Simulation summary

1. Pb3Hf2O7 (I4/mmm, no. 139): r²SCAN (remark: doubtful) enthalpy of formation -2.42 eV/atom
2. MoPt2Ni2Si4 (P3m1, no. 156): GGA-PBE enthalpy of formation -0.15 eV/atom
3. ordered Cd0.25Zn0.75Se0.5Te0.5 (Pm, no. 6): PET-OMAD-S (machine-learned potential) enthalpy of formation -0.50 eV/atom
4. WCu2Al (Fm-3m): GGA-PBEsol enthalpy of formation 0.31 eV/atom
5. Ba2CoSi2O7 (P-421m, no. 113), FM: GGA-PBEsol enthalpy of formation -2.65 eV/atom
6. strontium lanthanum aluminate (SrLaAlO4) (I4mm, no. 107): r²SCAN+rVV10 enthalpy of formation -3.57 eV/atom
7. ordered InP0.5As0.25Sb0.25 (Cm, no. 8): GGA-PBE (remark: doubtful: it includes the strain energy of another functional's geometry) enthalpy of formation -0.19 eV/atom
8. SrFe2OS2 (Pmmn, no. 59): SCAN (remark: doubtful: it includes the strain energy of another functional's geometry) enthalpy of formation -1.49 eV/atom
9. ordered Sb2S1.5Te1.5 (C2/m, no. 12): LDA enthalpy of formation -0.16 eV/atom
10. HfSiCSn (P3m1, no. 156): GGA-PBE (remark: doubtful: it includes the strain energy of another functional's geometry) enthalpy of formation 0.42 eV/atom
11. ordered Sn0.5Ge0.5Se2 (P-3m1, no. 164): r²SCAN+rVV10 (remark: doubtful: it includes the strain energy of another functional's geometry) enthalpy of formation -0.28 eV/atom
12. ordered Na0.5Li0.5Te (P63/mmc, no. 194): PET-OMat-S (machine-learned potential) enthalpy of formation -0.69 eV/atom
13. ordered SnS0.25Se0.5Te0.25 (C2/m, no. 12): GGA-PBEsol enthalpy of formation -0.39 eV/atom
14. BiAlO3 (P3m1, no. 156): SevenNet-0+D3(BJ) (machine-learned potential) enthalpy of formation -1.84 eV/atom
15. Hg3Zn3S5Se (P3m1, no. 156): LAK (remark: doubtful: it includes the strain energy of another functional's geometry) enthalpy of formation -0.50 eV/atom
16. ordered SrZr0.5Ti0.5O3 (Amm2, no. 38), initial space group Cm: GGA-PBE enthalpy of formation -3.18 eV/atom